Relaxed structures from a DFT study of interstitial Fe in GaAl3P4 (P-43m)

They can include metastable forms and reference structures, such as a clean host or a free molecule. Learned potentials proposed many of the starting structures, and made any amorphous part.

A periodic cell (Al18FeGa6P24, charge +4, net moment 2 μB), relaxed in HSE06 with forces of up to 0.12 eV/Å left:
49
Lattice="-5.4726 -5.4726 5.4726 -5.4726 5.4726 5.4726 -5.4726 0 -10.9453" pbc="T T T"
P -6.859 -1.349 -9.539
P -6.896 1.365 -6.812
Al -8.233 -2.729 -5.605
Ga -5.394 0.102 -5.55
Al -8.243 2.751 -5.459
P -9.584 -4.078 -4.084
P -6.879 -1.382 -4.073
P -9.611 1.389 -4.114
P -4.134 1.372 -4.054
Al -11.08 -2.726 -2.735
Fe -8.235 -2.718 -2.697
Al -2.733 0.016 -2.716
Al -8.231 0.123 -2.717
Al -10.96 2.74 -2.744
Al -5.493 2.751 -2.707
P -6.858 -4.078 -1.368
P -12.317 1.37 -1.389
P -9.619 -1.338 -1.344
P -4.086 -1.33 -1.332
P -6.837 1.387 -1.337
P -9.606 4.078 -1.337
Ga -5.473 0.006 0.024
Al -8.202 2.736 0.02
Al -8.216 -2.723 0.119
Ga -11.028 0.08 0.075
P -12.317 -1.382 1.368
P -6.839 -1.339 1.396
P -9.558 1.363 1.37
P -4.129 1.386 1.377
P -6.87 4.119 1.39
Al -5.489 -2.733 2.739
Al -2.774 0.016 2.728
Al -13.695 -0.11 2.751
Al -8.204 0.016 2.759
Al -10.806 2.747 2.761
Al -5.485 2.73 2.751
P -6.857 -4.062 4.118
P -9.575 -1.36 4.094
P -4.146 -1.337 4.091
P -6.847 1.382 4.118
Ga -5.602 5.373 5.364
Al -8.242 -2.738 5.49
Ga -5.502 0.004 5.473
Al -8.195 2.743 5.475
Ga -10.823 -0.11 5.603
P -6.883 -1.343 6.829
P -9.578 1.414 6.848
Al -8.227 0.013 8.208
P -9.573 -1.353 9.575

A periodic cell (Al18FeGa6P24, charge -2), relaxed in HSE06 with forces of up to 0.12 eV/Å left:
49
Lattice="-5.4726 -5.4726 5.4726 -5.4726 5.4726 5.4726 -5.4726 0 -10.9453" pbc="T T T"
Al -8.2 -0.001 -8.192
P -6.828 1.388 -6.855
P -9.561 4.087 -6.853
P -9.573 -1.372 -6.828
Ga -10.941 0.002 -5.467
Ga -5.471 0.002 -5.485
Al -8.197 2.726 -5.461
Ga -10.94 5.455 -5.472
Al -8.211 -2.737 -5.415
P -9.598 -4.117 -4.128
P -12.3 -1.373 -4.094
P -6.826 -1.354 -4.128
P -9.571 1.358 -4.095
Fe -8.192 -2.755 -2.736
Al -10.88 -2.734 -2.74
Al -5.544 -2.737 -2.735
Al -8.208 -0.061 -2.737
Al -13.665 0.008 -2.73
Al -2.758 0.008 -2.747
Al -10.937 2.728 -2.726
Al -5.484 2.728 -2.747
P -9.596 -1.353 -1.351
P -4.122 -1.371 -1.383
P -12.323 1.383 -1.353
P -6.85 1.359 -1.377
P -9.566 4.115 -1.385
Al -8.208 -2.733 -0.057
Ga -10.952 0.003 0.015
Ga -5.479 0.002 -0.007
Al -8.226 2.728 -0.013
P -9.573 -4.088 1.351
P -12.331 -1.36 1.386
P -6.848 -1.371 1.355
P -9.593 1.388 1.382
P -4.095 1.366 1.37
P -6.86 4.085 1.38
Al -5.474 -2.726 2.736
Al -8.22 0 2.718
Al -13.683 0.055 2.736
Al -5.475 2.726 2.737
P -6.845 -4.106 4.091
P -9.571 -1.384 4.095
P -12.299 1.352 4.131
P -6.853 1.366 4.103
Al -8.195 -2.735 5.473
Ga -10.956 -0.017 5.472
Al -8.229 2.739 5.468
P -6.852 4.086 6.849
P -9.576 1.369 6.85

A periodic cell (Al18FeGa6P24, charge +4, net moment 4 μB), relaxed in HSE06:
49
Lattice="-5.4726 -5.4726 5.4726 -5.4726 5.4726 5.4726 -5.4726 0 -10.9453" pbc="T T T"
P -6.864 -1.349 -9.547
P -6.894 1.363 -6.818
Al -8.23 -2.729 -5.588
Ga -5.415 0.079 -5.535
Al -8.246 2.745 -5.472
P -9.577 -4.077 -4.077
P -6.86 -1.364 -4.083
P -9.612 1.396 -4.112
P -4.132 1.366 -4.062
Al -11.096 -2.731 -2.735
Fe -8.222 -2.714 -2.725
Al -2.742 0.009 -2.716
Al -8.221 0.13 -2.725
Al -10.967 2.744 -2.742
Al -5.48 2.745 -2.708
P -6.869 -4.077 -1.372
P -9.584 -1.365 -1.367
P -12.315 1.367 -1.387
P -4.092 -1.337 -1.333
P -6.834 1.397 -1.335
P -9.6 4.078 -1.341
Ga -5.473 0 0.026
Al -8.199 2.744 0.025
Al -8.215 -2.73 0.138
Ga -11.028 0.078 0.083
P -12.318 -1.393 1.365
P -6.838 -1.339 1.398
P -9.553 1.365 1.37
P -4.125 1.39 1.379
P -6.862 4.126 1.393
Al -5.487 -2.731 2.748
Al -13.695 -0.114 2.748
Al -2.772 0.011 2.732
Al -5.488 2.732 2.748
Al -8.202 0.012 2.764
Al -10.822 2.744 2.758
P -6.867 -4.061 4.111
P -9.58 -1.351 4.097
P -4.136 -1.339 4.098
P -6.85 1.39 4.119
Ga -5.599 5.388 5.375
Al -8.241 -2.734 5.489
Ga -5.5 0.002 5.468
Al -8.205 2.738 5.482
Ga -10.845 -0.084 5.589
P -6.88 -1.336 6.831
P -9.58 1.411 6.859
Al -8.232 0.01 8.212
P -9.582 -1.349 9.575

A periodic cell (Al18FeGa6P24, charge +3, net moment 5 μB), relaxed in DD-RSH-CAM:
49
Lattice="-5.4726 -5.4726 5.4726 -5.4726 5.4726 5.4726 -5.4726 0 -10.9453" pbc="T T T"
P -6.869 -1.359 -9.541
P -6.903 1.362 -6.82
Al -8.231 -2.724 -5.594
Ga -5.402 0.095 -5.543
Al -8.25 2.751 -5.467
P -9.594 -4.095 -4.09
P -6.849 -1.356 -4.095
P -9.61 1.39 -4.113
P -4.125 1.364 -4.045
Al -11.102 -2.724 -2.73
Fe -8.222 -2.718 -2.726
Al -2.728 0.007 -2.703
Al -8.225 0.147 -2.723
Al -10.964 2.747 -2.749
Al -5.482 2.75 -2.699
P -6.853 -4.095 -1.356
P -9.598 -1.359 -1.351
P -12.326 1.365 -1.403
P -4.089 -1.346 -1.336
P -6.836 1.39 -1.337
P -9.6 4.07 -1.347
Ga -5.47 0.012 0.023
Al -8.196 2.75 0.018
Al -8.217 -2.725 0.147
Ga -11.041 0.096 0.09
P -12.317 -1.401 1.369
P -6.836 -1.343 1.399
P -9.542 1.363 1.373
P -4.126 1.391 1.386
P -6.869 4.113 1.394
Al -5.488 -2.732 2.746
Al -13.695 -0.112 2.748
Al -2.779 0.012 2.725
Al -5.487 2.743 2.748
Al -8.195 0.01 2.771
Al -10.817 2.748 2.754
P -6.866 -4.06 4.115
P -9.576 -1.359 4.097
P -4.137 -1.346 4.093
P -6.849 1.39 4.11
Ga -5.59 5.391 5.385
Al -8.245 -2.733 5.492
Ga -5.5 0.012 5.469
Al -8.199 2.742 5.478
Ga -10.855 -0.081 5.584
P -6.881 -1.346 6.829
P -9.576 1.413 6.855
Al -8.243 0.004 8.198
P -9.577 -1.359 9.574

A periodic cell (Al18FeGa6P24, charge +2, net moment 4 μB), relaxed in DD-RSH-CAM with forces of up to 0.10 eV/Å left:
49
Lattice="-5.4726 -5.4726 5.4726 -5.4726 5.4726 5.4726 -5.4726 0 -10.9453" pbc="T T T"
P -6.84 1.345 -6.852
Al -8.214 -2.614 -5.474
Al -8.222 2.639 -5.475
Ga -5.472 0.016 -5.441
P -9.61 -4.066 -4.058
P -6.84 -1.352 -4.077
P -9.591 1.352 -4.085
Al -10.91 2.792 -2.785
Al -11.011 -2.666 -2.679
Al -5.475 -2.715 -2.717
Al -8.196 0.02 -2.722
Al -2.762 0.004 -2.728
Al -5.419 2.69 -2.661
P -9.546 -1.375 -1.375
P -4.114 -1.356 -1.36
P -12.305 1.417 -1.397
P -6.861 1.387 -1.35
P -6.834 -4.069 -1.344
P -9.601 4.09 -1.331
Al -8.199 -2.723 0.031
Fe -13.687 0.006 0.043
Ga -10.826 0.024 0.004
Ga -5.487 0 0.008
Ga -0.141 0.003 -0.011
Al -8.206 2.746 0.023
P -9.573 -4.082 1.377
P -12.307 -1.386 1.414
P -6.85 -1.356 1.388
P -1.414 -1.376 1.387
P -9.565 1.4 1.406
P -4.113 1.38 1.366
P -6.865 4.129 1.377
Al -5.49 -2.726 2.735
Al -8.203 0.008 2.746
Al -2.769 0.018 2.733
Al -5.539 2.701 2.676
Al -13.697 0.019 2.876
P -6.885 -4.07 4.087
P -9.578 -1.342 4.109
P -4.133 -1.346 4.09
P -6.857 1.39 4.111
P -4.133 4.08 4.076
Al -8.241 -2.726 5.474
Ga -10.956 0.003 5.484
Ga -5.495 0.015 5.463
Al -8.235 2.743 5.462
P -6.854 -1.369 6.829
P -9.601 1.398 6.835
Al -8.225 0.022 8.122

A periodic cell (Al18FeGa6P24, charge +1, net moment 3 μB), relaxed in DD-RSH-CAM:
49
Lattice="-5.4726 -5.4726 5.4726 -5.4726 5.4726 5.4726 -5.4726 0 -10.9453" pbc="T T T"
P -6.859 1.348 -6.853
Al -8.187 -2.734 -5.52
Ga -5.394 0.03 -5.55
Al -8.213 2.718 -5.488
P -6.786 -1.324 -4.167
P -9.603 -4.147 -4.118
P -9.578 1.364 -4.122
P -4.091 1.353 -4.09
Al -11.026 -2.761 -2.771
Fe -8.186 -2.752 -2.755
Al -8.176 0.055 -2.771
Al -10.946 2.72 -2.76
Al -2.719 -0.024 -2.748
Al -5.462 2.718 -2.737
P -9.568 -1.393 -1.382
P -4.083 -1.389 -1.384
P -12.31 1.355 -1.394
P -6.825 1.364 -1.369
P -9.557 4.051 -1.39
Ga -10.961 0.019 0.016
Ga -5.451 -0.019 -0.016
Al -8.187 2.721 0
Al -8.174 -2.759 0.074
P -12.293 -1.412 1.344
P -6.816 -1.367 1.378
P -9.552 1.356 1.365
P -4.09 1.355 1.354
P -6.827 4.085 1.363
Al -5.459 -2.752 2.725
Al -13.66 -0.087 2.721
Al -8.189 -0.008 2.734
Al -2.736 -0.017 2.713
Al -10.905 2.736 2.714
Al -5.46 2.709 2.717
P -6.838 -4.11 4.076
P -9.543 -1.4 4.075
P -4.092 -1.386 4.082
P -12.298 1.318 4.135
P -6.831 1.362 4.089
P -4.081 4.074 4.069
Ga -5.461 -0.014 5.447
Ga -5.499 5.41 5.398
Al -8.198 -2.763 5.458
Ga -10.862 -0.062 5.498
Al -8.192 2.721 5.455
P -6.853 -1.369 6.81
P -9.55 1.371 6.839
P -6.84 4.087 6.833
Al -8.203 -0.013 8.192

A periodic cell (Al18FeGa6P24, net moment 2 μB), relaxed in DD-RSH-CAM with forces of up to 0.11 eV/Å left:
49
Lattice="-5.4726 -5.4726 5.4726 -5.4726 5.4726 5.4726 -5.4726 0 -10.9453" pbc="T T T"
P -6.853 1.353 -6.839
P -9.561 4.06 -6.847
Al -8.201 -2.768 -5.48
Ga -10.954 -0.055 -5.461
Ga -5.466 -0.013 -5.459
Al -8.282 2.626 -5.392
P -9.541 -4.17 -4.143
P -12.337 -1.414 -4.077
P -6.854 -1.397 -4.1
P -4.095 1.341 -4.089
P -12.322 4.07 -4.085
P -9.618 1.303 -4.049
Al -10.88 -2.846 -2.801
Al -5.496 -2.734 -2.705
Al -8.212 -0.032 -2.717
Al -2.731 -0.029 -2.73
Al -10.961 2.702 -2.713
Al -5.472 2.695 -2.743
P -9.594 -1.402 -1.362
P -4.104 -1.377 -1.364
P -12.33 1.315 -1.37
P -6.849 1.345 -1.37
P -9.578 4.073 -1.37
Fe -12.295 -1.382 -1.338
Al -8.227 -2.774 0.007
Ga -5.482 -0.03 0.012
Al -8.185 2.736 -0.008
Ga -10.824 0.104 0.128
P -12.309 -1.403 1.359
P -6.868 -1.393 1.374
P -4.106 1.337 1.382
P -6.832 4.085 1.381
P -9.504 1.428 1.458
Al -5.5 -2.74 2.748
Al -13.68 -0.037 2.731
Al -2.749 -0.029 2.738
Al -5.469 2.704 2.737
Al -8.19 -0.039 2.777
P -6.848 -4.129 4.11
P -9.585 -1.404 4.105
P -4.105 -1.405 4.103
P -12.339 1.343 4.093
P -6.83 1.341 4.124
Al -8.226 -2.771 5.484
Ga -10.961 -0.031 5.457
Al -8.2 2.738 5.461
Ga -5.485 5.422 5.464
P -9.62 1.405 6.801
Al -8.307 0.036 8.122

A periodic cell (Al18FeGa6P24, charge -1, net moment 1 μB), relaxed in DD-RSH-CAM:
49
Lattice="-5.4726 -5.4726 5.4726 -5.4726 5.4726 5.4726 -5.4726 0 -10.9453" pbc="T T T"
P -6.847 1.361 -6.867
Al -8.204 -2.746 -5.541
Ga -5.421 0.031 -5.535
Al -8.197 2.717 -5.48
P -9.604 -4.14 -4.164
P -6.787 -1.369 -4.157
P -9.561 1.357 -4.114
Fe -8.192 -2.755 -2.753
Al -10.983 -2.747 -2.762
Al -8.197 -0.008 -2.751
Al -2.725 -0.012 -2.754
Al -5.467 2.719 -2.753
Al -13.666 -0.012 -2.749
Al -10.921 2.72 -2.749
P -4.07 -1.375 -1.376
P -12.302 1.36 -1.396
P -6.83 1.356 -1.39
P -9.551 4.08 -1.39
P -9.605 -1.37 -1.345
Al -8.188 -2.745 0.038
Ga -10.971 0.032 0.031
Ga -5.457 -0.009 -0.019
Al -8.193 2.717 -0.023
P -9.562 -4.114 1.365
P -12.31 -1.393 1.361
P -6.818 -1.372 1.37
P -9.544 1.362 1.364
P -4.079 1.36 1.353
P -6.841 4.07 1.373
Al -5.459 -2.752 2.72
Al -13.668 -0.023 2.721
Al -8.191 -0.013 2.725
Al -2.725 -0.014 2.716
Al -10.881 2.724 2.732
Al -5.46 2.704 2.72
P -6.83 -4.12 4.074
P -9.546 -1.403 4.075
P -4.099 -1.373 4.071
P -12.261 1.332 4.135
P -6.838 1.36 4.091
P -4.077 4.067 4.068
Ga -5.497 5.394 5.415
Al -8.187 -2.761 5.452
Ga -10.891 -0.078 5.497
Ga -5.459 -0.01 5.459
Al -8.203 2.714 5.463
P -6.849 -1.374 6.817
P -9.559 1.353 6.84
P -6.841 4.069 6.84

A periodic cell (Al18FeGa6P24, charge +4, net moment 2 μB), relaxed in DD-RSH-CAM:
49
Lattice="-5.4726 -5.4726 5.4726 -5.4726 5.4726 5.4726 -5.4726 0 -10.9453" pbc="T T T"
P -6.869 -1.365 -9.539
P -6.89 1.374 -6.815
Al -8.228 -2.733 -5.55
Ga -5.43 0.055 -5.524
Al -8.238 2.744 -5.467
P -9.627 -4.108 -4.108
P -6.824 -1.324 -4.1
P -9.607 1.392 -4.09
P -4.125 1.376 -4.07
Al -11.048 -2.732 -2.73
Fe -8.178 -2.732 -2.719
Al -2.744 0.007 -2.725
Al -8.217 0.114 -2.706
Al -10.957 2.749 -2.727
Al -5.484 2.73 -2.715
P -12.323 1.38 -1.376
P -9.608 -1.336 -1.338
P -4.094 -1.347 -1.344
P -6.838 1.407 -1.341
P -9.591 4.088 -1.348
Ga -5.482 0.001 0
Al -8.208 2.737 0.018
Al -8.229 -2.726 0.115
Ga -11.018 0.045 0.057
P -12.322 -1.39 1.373
P -6.848 -1.342 1.392
P -9.559 1.367 1.362
P -4.13 1.387 1.386
P -6.875 4.114 1.393
Al -5.484 -2.721 2.733
Al -13.701 -0.102 2.738
Al -2.756 0.023 2.727
Al -10.836 2.734 2.748
Al -5.487 2.753 2.743
Al -8.209 0.006 2.753
P -6.875 -4.073 4.112
P -9.59 -1.355 4.088
P -4.136 -1.35 4.112
P -12.306 1.359 4.134
P -6.866 1.389 4.111
P -4.111 4.112 4.111
Ga -5.547 5.433 5.424
Al -8.236 -2.718 5.468
Ga -5.487 0.024 5.471
Al -8.207 2.748 5.486
Ga -10.893 -0.067 5.55
P -6.888 -1.351 6.851
P -9.588 1.397 6.859
Al -8.231 0.026 8.215

A periodic cell (Al18FeGa6P24, charge -2), relaxed in DD-RSH-CAM with forces of up to 0.11 eV/Å left:
49
Lattice="-5.4726 -5.4726 5.4726 -5.4726 5.4726 5.4726 -5.4726 0 -10.9453" pbc="T T T"
P -6.854 1.398 -6.862
P -9.566 -1.37 -6.835
Ga -5.461 0.043 -5.508
Al -8.209 2.722 -5.466
Al -8.213 -2.749 -5.438
P -9.597 -4.14 -4.113
P -12.305 -1.365 -4.092
P -6.817 -1.331 -4.123
P -9.582 1.375 -4.103
Fe -8.178 -2.753 -2.723
Al -10.915 -2.747 -2.734
Al -5.517 -2.725 -2.737
Al -8.201 0.004 -2.73
Al -2.752 -0.014 -2.74
Al -10.945 2.722 -2.734
Al -5.474 2.731 -2.747
P -4.107 -1.378 -1.377
P -12.342 1.399 -1.374
P -6.841 1.373 -1.371
P -9.569 4.098 -1.372
P -9.586 -1.337 -1.344
Al -8.199 -2.721 -0.035
Ga -10.982 0.041 0.012
Ga -5.482 -0.031 -0.01
Al -8.226 2.731 -0.007
P -9.562 -4.096 1.355
P -12.313 -1.379 1.379
P -6.844 -1.375 1.378
P -1.386 -1.383 1.377
P -9.588 1.373 1.383
P -4.1 1.368 1.364
P -6.867 4.074 1.392
Al -5.459 -2.728 2.742
Al -13.667 0.006 2.747
Al -8.217 -0.018 2.724
Al -2.74 0.016 2.738
Al -5.467 2.727 2.74
P -6.852 -4.098 4.087
P -9.555 -1.398 4.093
P -12.275 1.348 4.144
P -6.861 1.375 4.095
Ga -5.5 5.457 5.444
Al -8.188 -2.737 5.489
Ga -10.945 -0.09 5.48
Ga -5.478 0.021 5.465
Al -8.223 2.739 5.477
P -9.59 1.36 6.835
Al -8.209 0.022 8.204
P -9.562 -1.381 9.558

A periodic cell (Al18FeGa6P24, charge -2, net moment 2 μB), relaxed in DD-RSH-CAM:
49
Lattice="-5.4726 -5.4726 5.4726 -5.4726 5.4726 5.4726 -5.4726 0 -10.9453" pbc="T T T"
P -6.864 1.383 -6.86
Al -8.22 -2.732 -5.509
Ga -5.429 0.073 -5.528
Al -8.205 2.73 -5.458
P -9.628 -4.134 -4.154
P -6.8 -1.335 -4.148
P -9.577 1.372 -4.101
Fe -8.199 -2.759 -2.735
Al -10.982 -2.735 -2.744
Al -8.21 0.016 -2.737
Al -2.739 -0.004 -2.732
Al -10.935 2.732 -2.73
Al -5.486 2.728 -2.742
P -4.093 -1.364 -1.361
P -12.331 1.386 -1.384
P -6.844 1.372 -1.369
P -9.565 4.101 -1.38
P -9.619 -1.337 -1.331
Al -8.207 -2.732 0.035
Ga -5.47 -0.002 0
Ga -10.994 0.077 0.047
Al -8.216 2.727 -0.012
P -9.568 -4.09 1.38
P -12.321 -1.372 1.377
P -6.836 -1.362 1.381
P -9.56 1.381 1.387
P -4.092 1.375 1.363
P -6.862 4.079 1.392
Al -5.475 -2.731 2.738
Al -13.679 0.006 2.735
Al -8.198 -0.003 2.742
Al -2.746 -0.005 2.728
Al -10.913 2.737 2.741
Al -5.474 2.726 2.733
P -6.844 -4.114 4.09
P -9.554 -1.393 4.086
P -4.112 -1.359 4.09
P -6.851 1.375 4.107
P -4.091 4.074 4.081
P -12.265 1.339 4.159
Ga -5.519 5.386 5.422
Al -8.197 -2.737 5.467
Ga -10.899 -0.087 5.521
Ga -5.48 -0.004 5.472
Al -8.222 2.735 5.477
P -6.861 -1.36 6.839
P -9.579 1.365 6.854
P -6.864 4.078 6.857
Al -8.219 -0.003 8.206

A periodic cell (Al18FeGa6P24, charge +4, net moment 4 μB), relaxed in DD-RSH-CAM with forces of up to 0.13 eV/Å left:
49
Lattice="-5.4726 -5.4726 5.4726 -5.4726 5.4726 5.4726 -5.4726 0 -10.9453" pbc="T T T"
P -6.868 -1.353 -9.547
P -6.9 1.368 -6.826
Al -8.233 -2.728 -5.592
Ga -5.408 0.086 -5.546
Al -8.247 2.745 -5.475
P -9.595 -4.093 -4.095
P -6.845 -1.353 -4.096
P -9.61 1.403 -4.11
P -4.127 1.371 -4.059
Al -11.1 -2.729 -2.74
Fe -8.222 -2.719 -2.725
Al -2.741 0.007 -2.717
Al -8.222 0.133 -2.725
Al -10.97 2.744 -2.743
Al -5.478 2.745 -2.708
P -6.85 -4.093 -1.354
P -9.6 -1.353 -1.353
P -12.319 1.371 -1.389
P -4.085 -1.337 -1.333
P -6.835 1.404 -1.337
P -9.594 4.073 -1.346
Ga -5.474 -0.003 0.026
Al -8.197 2.745 0.028
Al -8.212 -2.728 0.142
Ga -11.035 0.086 0.094
P -12.323 -1.397 1.37
P -6.839 -1.34 1.405
P -9.547 1.369 1.378
P -4.122 1.394 1.381
P -6.862 4.122 1.399
Al -5.486 -2.734 2.749
Al -13.695 -0.111 2.747
Al -2.774 0.008 2.727
Al -5.487 2.73 2.748
Al -8.2 0.008 2.768
Al -10.819 2.745 2.763
P -6.875 -4.058 4.101
P -9.576 -1.355 4.097
P -4.134 -1.34 4.092
P -6.853 1.395 4.117
Ga -5.607 5.384 5.367
Al -8.24 -2.738 5.487
Ga -5.498 -0.001 5.468
Al -8.207 2.735 5.483
Ga -10.836 -0.088 5.597
P -6.888 -1.336 6.83
P -9.572 1.414 6.869
Al -8.232 0.007 8.214
P -9.582 -1.354 9.57

A periodic cell (Al18FeGa6P24, charge +1, net moment 3 μB), relaxed in HSE06:
49
Lattice="-5.4726 -5.4726 5.4726 -5.4726 5.4726 5.4726 -5.4726 0 -10.9453" pbc="T T T"
P -6.866 1.391 -6.856
Al -8.232 -2.724 -5.487
Ga -5.533 0.04 -5.463
Al -8.237 2.747 -5.498
P -9.599 -4.082 -4.12
P -6.85 -1.38 -4.117
P -9.631 1.327 -4.147
Al -8.242 -0.051 -2.769
Al -10.995 2.743 -2.774
Al -10.962 -2.723 -2.75
Al -5.477 -2.724 -2.733
Al -2.738 0.019 -2.729
Fe -8.218 2.748 -2.75
P -6.833 -4.081 -1.361
P -9.586 -1.381 -1.374
P -4.104 -1.359 -1.382
P -12.339 1.392 -1.391
P -6.859 1.387 -1.369
P -9.571 4.128 -1.35
Ga -10.933 0.044 -0.071
Al -8.208 -2.724 -0.002
Ga -5.45 -0.019 0.017
Al -8.219 2.762 0.089
P -9.571 -4.11 1.348
P -6.855 -1.356 1.363
P -12.278 -1.33 1.365
P -1.385 -1.341 1.35
P -9.606 1.365 1.372
P -4.108 1.382 1.362
P -6.83 4.133 1.387
Al -10.872 -2.709 2.72
Al -5.487 -2.735 2.722
Al -8.215 0.015 2.722
Al -2.754 0.008 2.729
Al -13.679 0.087 2.726
Al -5.469 2.745 2.732
P -6.851 -4.085 4.1
P -4.118 -1.368 4.081
P -9.564 -1.346 4.108
P -6.87 1.403 4.076
Ga -5.548 -0.033 5.397
Ga -5.483 -5.457 5.454
Al -8.216 -2.734 5.468
Ga -10.947 0.012 5.466
Al -8.222 2.746 5.472
P -6.86 -1.367 6.837
P -9.588 1.38 6.832
Al -8.224 0.011 8.192
P -9.584 -1.352 9.568
